- a-InGaZnO4 at a low density of 4.75 g/cm³, O atom (neighbours Ga at 1.82 Å (which has 4 O), Ga at 1.85 Å (4 O), In at 2.15 Å (5 O); 3.75 Å from the defect) at an O vacancy (charge +2; the missing O was bonded to 1 In, 1 Ga and 2 Zn; nearest metals Zn at 1.9 Å, Ga at 2.2 Å, In at 2.6 Å, Zn at 2.7 Å and Zn at 3.0 Å): r²SCAN ΔSCF (remark: not checked against measurements; a learned potential made the glass; includes a lasting rearrangement of the glass; without the cell's charged background, about 0.2 eV higher per unit of positive charge) core-level O 1s binding-energy shift (relative to its element's mean in the defect-free film) 0.24 eV
- bare Au(111), ordered monolayer of the carboxylic acid C12H24O3 (R-COOH → RCOO* + ½ H2, R = 11-hydroxyundecyl), 3.92 molecules per nm², 2 per cell: rev-vdW-DF2 (remark: this kind of calculation missed its lab check; such changes were mostly too negative; without the herringbone reconstruction) change in work function on coating -0.36 eV
- thermal ALD of NiAl on Al-terminated NiAl(100) from NiCp(NO), then Al(CH3)3, then H2, doses: 10 Pa for 2 s then 100 Pa for 10 s then 100 Pa for 10 s, with 5 s purges: a mean-field microkinetic model on RPBE//rev-vdW-DF2 (worse than guessing on published processes) (remark: this model missed its lab check; growth from the precursor alone may be false; the precursor already loosens a ligand as it lands; the model has no sink for the precursor's carbon, so any that stays limits growth; saturation is unsure, as dense layers rebuild the surface; no growth of NiAl, with solid AlN favoured; that may be false, as this functional puts deposition too far uphill; the co-reactant alone keeps depositing its own metal) net Al growth per cycle (300 °C) 0.0091 atoms/nm², net Ni growth per cycle (300 °C) 0.0061 atoms/nm²
- (-111)-oriented monoclinic HfO2 after surface hydroxylation (2.3 × 10¹⁴ terminal and 2.3 × 10¹⁴ bridging OH groups/cm²), N atom (in C2CoNO3; bonded to O and Co) of the adsorbed product of the step Co(CO)3(NO) → Co(CO)2(NO)* + CO, areal coverage of 0.76 per square nanometer: r²SCAN on r²SCAN+rVV10 geometries (remark: the product may have lower forms; less sure, as electrons probably drifted into a level that the hole pulls down) Bader charge of N (with the core hole, counting its charge) -0.33 e, adsorbate's gain of Bader electrons with the core hole (which overstates the charge transfer) 0.27